First-principles data

GGA-PBE gives TaNb5C6 (#155) (at 3 GPa) a cell volume per atom of 11.5 Å³ per atom. Stillinger-Weber (force field) predicts that Zn6S5Te (#156) has a minimum optical phonon frequency ω_min at the Γ point (imaginary modes negative) of 38.19 cm⁻¹. rev-vdW-DF2 predicts that AlB3N2P2 (#156) has a CBM effective mass of 0.34 m_0. mBJ gives MgHf2O5 (#63) a calculated band gap E_g of 6.60 eV. GGA-PBE gives sodium thioarsenate (#114) (on the lattice of Na3AsSe4) a hole effective mass (harmonic mean over directions) of 1.275 m_0. GGA-PBEsol predicts that ordered Sr0.5Ca0.5ZrO3 (#65) (on the lattice of BaCaZr2O6) has a hole effective mass (harmonic mean over directions) of 1.266 m_0. GGA-PBEsol gives ordered SnGe0.5Si1.5N4 (#6) (+1% biaxial strain in the (001) plane) a maximum first-shell bond length around silicon of 1.807 angstrom. r2SCAN+D3(BJ) gives ordered Ga0.5Al0.5Sb0.25As0.75 (#38) a CBM effective mass of 0.15 m_0. GGA-PBEsol gives barium indium tantalate (#123) (-1% biaxial strain in the (110) plane) (remark: doubtful) a CBM effective mass of 0.44 m_0. HSE06@PBE predicts that CsTlF3 (Fm-3m) (+1.6% biaxial strain in the (110) plane) has a calculated smallest direct gap of 3.922 eV. GGA-PBE gives Ga6P5As (#156) a CBM effective mass of 0.18 m_0. GGA-PBEsol predicts that SnSi2Ge3 (#156) has an a of 4.047 angstrom, a c-axis length of 9.955 angstrom, a density of 4.619 g/cm3, a mean nearest-neighbour distance of 2.431 angstrom, a distance from germanium to the closest atom in its first coordination shell of 2.382 angstrom and a maximum first-shell bond length around germanium of 2.639 angstrom.